Formula, Symmetry, Case, Theory, Remark, Result
amorphous Si2N2O, -, "one H2O molecule, at one cell's lowest site, centred 2.35 Å from the nearest atom of the undisturbed glass, closest contact H to O 1.79 Å", r²SCAN+rVV10, "not checked against measurements; a learned potential made the glass; for the intact gas, which may also react with the glass", "solution energy E_sol (gas-phase reference, negative = bound) -0.45 eV; zero-point correction to the dissolution energy 0.13 eV"
cubic scandium trialuminide (Al3Sc), "Pm-3m, cubic", Na on the Al site (Na_Al), RPBE on r²SCAN geometries, not checked against measurements, solution energy of Na relative to bulk Na and bulk Al 1.70 eV
non-crystalline SiO2, -, "one H2 molecule, min.-energy site, 1 cell, d(center–nearest atom) = 3.22 Å in pristine glass, min. contact d(H···O) = 2.97 Å", r²SCAN+rVV10, not checked against measurements; a learned potential made the glass, "solution energy E_sol (gas-phase reference, negative = bound) -0.11 eV; zero-point correction to the dissolution energy 0.04 eV"
cubic nickel monoaluminide (NiAl), "Pm-3m, cubic", "Zn on the Al site (Zn_Al), chemical potentials bounded by the elemental phases or spontaneous vacancy formation, competing compounds not considered", optB86b-vdW on r²SCAN geometries, not checked against measurements, heat of solution of bulk zinc at the Ni-rich limit -0.53 eV; heat of solution of bulk zinc at the Al-rich limit 0.54 eV